First-principles data

When ZnHfF$_6$ (zinc hafnium fluoride) (space group No. 148) is calculated with DFT (r2SCAN), the E$_f$ is -3.51 eV/atom.
When Mg$_{16}$Sn$_{15}$GeO$_{48}$ (space group No. 146) is calculated with r²SCANh, the E$_f$ is -2.31 eV/atom.
We ran DFT (r2SCAN) on Sc$_2$Ni$_3$IrSi$_4$ (scandium nickel iridium silicide) (space group No. 99) and found that its E$_f$ is -0.83 eV/atom.
We ran DFT (r2SCAN) on SrCoAsH (space group No. 129) and found that its E$_f$ is -0.67 eV/atom.
When Hf$_3$NiN (hafnium nickel nitride) (space group No. 63) is calculated with DFT (r2SCAN), the E$_f$ is -1.08 eV/atom.
We ran r²SCAN+rVV10 on In$_2$TeS$_2$ (space group No. 36) and found that its E$_f$ is -0.60 eV/atom.
We ran DFT (r2SCAN) on Ca$_2$MgPt$_2$ intermetallic (space group No. 71) and found that its E$_f$ is -0.94 eV/atom.
When PbInTe$_2$ (lead indium telluride) (space group No. 166) is calculated with r²SCAN+rVV10, the E$_f$ is -0.41 eV/atom.